{"compound": "monoclinic HfO2", "space_group": "P21/c, #14", "system": "Ru on the Hf site, charge -3, spin 1/2, about C1 symmetry, nucleus: O with 2 Hf at 1.93 to 1.94 Å, 3.13 Å from the atom with the most spin", "method": "r²SCAN on HSE06 geometries", "remark": "this charge is never the stable one; in a test radical the isotropic part was over 25% off the all-electron value", "isotropic part of the ¹⁷O hyperfine tensor [MHz]": -2.90, "electron–nuclear dipolar coupling constant T for ¹⁷O (A∥ = A_iso + 2T) [MHz]": -0.99}
{"compound": "alpha-quartz GeO2", "space_group": "P3121, #152", "system": "oxygen divacancy, charge +1, spin 1/2, about C1 symmetry, nucleus: O with 2 Ge at 1.73 to 1.77 Å, 3.55 Å from the atom with the most spin", "method": "DD-PBE0 on HSE06 geometries", "remark": "this charge is never the stable one", "isotropic part of the ¹⁷O hyperfine tensor [MHz]": -19.0, "electron–nuclear dipolar coupling constant T for ¹⁷O (A∥ = A_iso + 2T) [MHz]": -3.58, "¹⁷O quadrupolar coupling constant C_Q [MHz]": -7.92, "spin density integrated over the atom's Voronoi cell [electrons]": 0.019}